| Crystal | Symmetry | Case | Method | Remark | Electric dipole moment of one repeat length of step (positive for work function change ΔΦ < 0) [D] |
|---|---|---|---|---|---|
| Ir | Fm-3m | step along [011] on the (100) surface, unreconstructed, one layer high, from the vicinal (3 -1 1) surface with terraces 4.1 Å wide | PBEsol | such dipoles came out smaller than the few measured ones | 0.100 |
| cubic copper | Fm-3m | [010]-oriented step edge on the (100) face, unreconstructed, one layer high, from the vicinal (701) surface with terraces 12.5 Å wide | RPBE on rescaled PBEsol geometries | such dipoles came out smaller than the few measured ones | 0.095 |
| cubic molybdenum | Im-3m | [001]-oriented step edge on the (110) face, unreconstructed, one layer high, from the vicinal (320) surface with terraces 11.1 Å wide | RPBE on rescaled PBEsol geometries | such dipoles came out smaller than the few measured ones | 0.248 |
| tungsten silicide | - | [1-10]-oriented step edge on the (110) face, C11b structure, unreconstructed, one layer high, from the vicinal (2 2 -1) surface with terraces 15.6 Å wide, lowest-energy edge termination in PBEsol at midway chemical potentials, whose least coordinated atom is Si with 5 neighbours, with 1 more Si atom per period than the crystal and its terraces would have | PBEsol | rough, as it depends on the slab's thickness; such dipoles came out smaller than the few measured ones | -0.036 |
| scandium trialuminide | - | B step edge (close-packed, triangular microfacet) on the (111) face, L12 structure, unreconstructed, one layer high, from the vicinal (332) surface with terraces 13.3 Å wide, second lowest-energy edge termination in PBEsol at midway chemical potentials, whose least coordinated atom is Sc with 7 neighbours, with 0.33 more Sc atoms per period than the crystal and its terraces would have | RPBE on rescaled PBEsol geometries | such dipoles came out smaller than the few measured ones | 0.536 |
| moly disilicide | - | [1-10]-oriented step edge on the (110) face, C11b structure, unreconstructed, one layer high, from the vicinal (1 1 -1) surface with terraces 7.8 Å wide, third lowest-energy edge termination in PBEsol at midway chemical potentials, whose least coordinated atom is Mo with 5 neighbours, with 1 fewer Si atom per period than the crystal and its terraces would have | PBEsol | such dipoles came out smaller than the few measured ones | 0.521 |
| CoSi2 | - | B step (close-packed, with a triangular microfacet) on the (111) surface, fluorite structure, unreconstructed, terrace ending in a whole Si-Co-Si layer, one layer high, from the vicinal (553) surface with terraces 14.1 Å wide, second lowest-energy edge termination in PBEsol at midway chemical potentials, whose least coordinated atom is Si with 4 neighbours, with 1 more Si atom per period than the crystal and its terraces would have | RPBE on rescaled PBEsol geometries | rough, as it depends on the slab's thickness; such dipoles came out smaller than the few measured ones | 0.001 |